Computed values

tetragonal MgTiGa<sub>2</sub> intermetallic (P4/mmm)
functional: AM05
formation energy from the elements: -0.36 eV atom⁻¹

hexagonal ordered Mg<sub>0.75</sub>Zn<sub>0.25</sub>O (P-6m2)
functional: AM05
formation energy from the elements: -2.44 eV atom⁻¹

monoclinic scandium indium gallium nitride (Sc<sub>2</sub>InGa<sub>2</sub>N<sub>5</sub>) (C2/m)
functional: r²SCAN
formation energy from the elements: -0.88 eV atom⁻¹

rhombohedral thallium molybdenum oxide (Tl<sub>6</sub>MoO<sub>12</sub>) (R-3)
functional: r²SCAN+rVV10
formation energy from the elements: -1.11 eV atom⁻¹

hexagonal Nb<sub>4</sub>GePN<sub>2</sub> (P-6m2)
functional: PET-OMat-S (machine-learned potential)
formation energy from the elements: -0.78 eV atom⁻¹

tetragonal IrNi<sub>4</sub>Zn<sub>5</sub> intermetallic (P4/mmm)
functional: TM
remark: doubtful: it includes the strain energy of another functional's geometry
formation energy from the elements: -0.25 eV atom⁻¹

LiTaN2 (I-42d)
functional: GGA-PBEsol
formation energy from the elements: -1.09 eV atom⁻¹

Sn2BiSbTe5 (R3m)
functional: BEEF-vdW
formation energy from the elements: -0.22 eV atom⁻¹

cubic Sc<sub>4</sub>As<sub>3</sub>Se (Pm-3m)
functional: optB88-vdW
formation energy from the elements: -1.61 eV atom⁻¹

orthorhombic Cs<sub>3</sub>Na<sub>3</sub>H<sub>4</sub>F<sub>2</sub> (Amm2)
functional: r²SCAN+D3(BJ)-ATM
formation energy from the elements: -1.03 eV atom⁻¹

Sr2MgSbAs (Cmc21)
functional: LDA
remark: doubtful: it includes the strain energy of another functional's geometry
formation energy from the elements: -1.03 eV atom⁻¹

trigonal In<sub>2</sub>AgSn<sub>2</sub> intermetallic (P3m1)
functional: LAK
remark: doubtful: it includes the strain energy of another functional's geometry
formation energy from the elements: 0.19 eV atom⁻¹